KLuInF7 (space group No. 38) / r2SCAN / net magnetization 0.0 μB per atom
NaLiGa2S4 (space group No. 82) / r²SCAN+rVV10 / net magnetization 0.0 μB per atom
Li2MnF5 (space group No. 12) / r²SCAN+U / net magnetization 0.0 μB per atom
thallium bismuth disulfide (space group No. 227) / r²SCAN+rVV10 / net magnetization 0.0 μB per atom